{"formula": "ZrPtSe4", "sg": "P2/m", "xc": "SevenNet-0+D3(BJ) (machine-learned potential)", "average volume per atom [A^3/atom]": 22.0}
{"formula": "Pb4SSe3", "sg": "P4/mmm", "case": "-1.5% uniaxial strain along [001]", "xc": "PET-OMat-S (machine-learned potential)", "energy relative to the unstrained structure [meV/atom]": 2.431, "axial stress under uniaxial loading (tensile positive) [GPa]": -1.821}
{"formula": "Ru1 W1", "sg": "No. 187", "xc": "SevenNet-0 (machine-learned potential)", "average volume per atom [A^3/atom]": 15.1}
{"formula": "Zn3SeTe2", "sg": "I-4m2", "case": "-1.2% uniaxial strain along [001]", "xc": "mBJ", "directional harmonic mean hole mass ⟨1/mh*⟩⁻¹ [m₀]": 0.330}
{"formula": "ordered Zr0.5Ti0.5N", "sg": "No. 166", "xc": "DFT-r2SCAN", "remark": "doubtful: it includes the strain energy of another functional's geometry", "E_f [eV atom⁻¹]": -1.92}
{"formula": "Y2ScAlO6", "sg": "P-6m2", "case": "-0.5% biaxial strain in the (0001) plane", "xc": "DFT (LDA)", "energy relative to the unstrained structure [meV/atom]": 0.540, "mean in-plane normal stress in the tension-positive convention [GPa]": -1.446}
{"formula": "Au1 Cd1 Ge2 Sc2", "sg": "No. 25", "xc": "MACE-MPA-0 (machine-learned potential)", "remark": "without LO-TO splitting", "highest-frequency Γ mode without LO–TO splitting [cm^-1]": 223}
{"formula": "Co1 Fe2 Pt2", "sg": "No. 107", "xc": "DFT (LDA)", "remark": "doubtful: it includes the strain energy of another functional's geometry", "E_f [eV atom⁻¹]": -0.06}